1T-tungsten disulphide was studied in GFN1-xTB (tight binding), where its density of states within about 0.2 eV of the Fermi level equals 0.378 states/eV per atom, its mean Fermi velocity equals 4.399 10⁵ m/s and its energy relative to the R-3m structure equals -3.08 meV/atom.
Si<sub>5</sub>C<sub>3</sub> in Cm was studied in r2SCAN, where its density of states within about 0.2 eV of the Fermi level equals 0.100 states/eV per atom.